We ran r2SCAN meta-GGA on a (110)-oriented surface of NiNdSi2 (space group #63) (NSP calculation) and found that its workfunction is 3.0 eV.
We ran Boltzmann equation in r2SCAN on Ag2MgSiTe4 (space group I-4) (temperature: 300) and found that its mean κ_lat at room temperature obtained by solving the phonon Boltzmann equation with r2SCAN force constants is 0.99 W/m·K, its minimum principal component of κ_ph(300 K) from the BTE at the r²SCAN level is 0.99 W/m·K, its max-to-min anisotropy ratio of the phonon thermal conductivity at room temperature from r²SCAN BTE calculations is 1.01, its mean fractional phonon linewidth at room temperature from r²SCAN Boltzmann transport calculations is 4.07 % and its relative coherence contribution to the lattice thermal conductivity at room temperature (BTE, r2SCAN) is 8.80 %.
When CdSr2SbP (space group #36) is calculated with r2SCAN+rVV10, the magnetic moment per atom is 0.0 Bohr magnetons per atom.
We ran DFT (PBEsol) on a (0001)-oriented surface of delta-tungsten mononitride and found that its workfunction is 5.9 eV. As measured, WN (phase not stated) has a work function of 5 eV.
When rhombohedral iron trifluoride (temperature: 300) is calculated with Boltzmann equation in PET-OMat, on a structure that the potential relaxed and DFT didn't (remark: without scattering by spins), the average phonon thermal conductivity at room temperature from Boltzmann transport with an ML potential is 6.05 W/m·K, the maximum directional lattice thermal conductivity κ_lat at room temperature (BTE with MLIP force constants) is 7.59 W/m·K, the lattice thermal conductivity along the least conductive direction at room temperature (BTE, machine-learned potential) is 5.28 W/m·K, the highest-to-lowest directional ratio of lattice thermal conductivity κ_l at room temperature obtained by solving the BTE with a machine learning potential (MLP) is 1.44, the directionally averaged lattice thermal conductivity κ_L of the isotopically pure crystal at room temperature from the phonon BTE with an ML potential is 6.06 W/m·K and the κ_lat (a axis, 300 K, MLIP-BTE) is 5.28 W/m·K.
When Au2NbTa2 (space group #139) is calculated with r2SCAN meta-GGA, the volume is 18 A^3/atom.
We ran HSE06 hybrid DFT on CdK2O2 (space group #60) and found that its calculated lowest direct bandgap is 2.75 eV, its density is 3.83 g cm⁻³ and its formation energy with respect to competing phases is -24 meV atom⁻¹.
We ran r2SCAN+rVV10 on ZnAg2SiO4 (space group #7) and found that its piezoelectric d coefficient for hydrostatic loading is 1.6 pC/N, its max. piezoelectric shear coefficient d_shear is 29.2 pC/N and its maximum thickness-shear electromechanical coupling coefficient k² is 14.9 %.